First-principles data

L12 FePt3 (Pm-3m), -0.8% biaxial strain in the (001) plane
functional: SCAN+rVV10
remark: not the ground state
net magnetization: 1.12 μ_B/atom
experiment: unstrained FePt3 (disordered, Fm-3m): saturation moment per atom = 1 μB (disordered by plastic deformation, 24.9 at.% Fe)

triclinic NbRbI5Cl (P1)
functional: PBEsol
formation energy: -1.00 eV atom⁻¹

tetragonal AlKSe2 (I4/mcm)
functional: HSE06+BSE
reflectance R at λ = 589 nm: 17.42 %
index of refraction n for 589 nm light: 2.433

Hf3ZrP4O2 (Amm2)
functional: vdW-DF3-opt1
D(E) averaged from about 0.2 eV below to about 0.2 eV above EF: 0.156 states/eV per atom

Sr5Bi2OTe (P4/mmm)
functional: PBEsol
remark: doubtful
average high-frequency dielectric constant: 10.85
isotropically averaged refractive index n(λ → ∞): 3.293

tetragonal BiPdRh (P4/nmm)
functional: LDA
formation energy: -0.15 eV atom⁻¹

monoclinic Cr2Y2Si3 (C2/m)
functional: PET-OMat-S (machine-learned potential)
remark: without LO-TO splitting
highest optical phonon frequency at Γ: 420 1/cm

inverse perovskite AlTi3N
functional: PBEsol
cell volume per atom: 13.6 Å³/atom

Ag7Ga3 (C2/m)
functional: SevenNet-0 (machine-learned potential)
formation energy: -0.04 eV atom⁻¹

AlGa2N3 (P-3m1)
functional: r2SCAN+D3(BJ)
theoretical density: 3.752 g/cm³
mean nearest-neighbour distance: 1.823 Å
lattice parameter a: 3.157 Å
unit-cell parameter c: 21.37 Å
Ga-site bond length averaged over the 3 nearest neighbours: 1.823 Å

monoclinic V2FeS6 (C2/m)
functional: rev-vdW-DF2
cell volume per atom: 16.8 Å³/atom

hexagonal SiGe (P-6m2)
functional: MACE-MPA-0 (machine-learned potential)
elastic stiffness coefficient c44: 40.82 GPa
polycrystalline Poisson's ratio ν (Hill average): 0.262
Vickers hardness (empirical model): 7.051 GPa
polycrystalline P-wave velocity: 6.147 km s⁻¹
transverse sound velocity vt of the polycrystalline aggregate: 3.492 km s⁻¹
ΘD (elastic): 413.5 K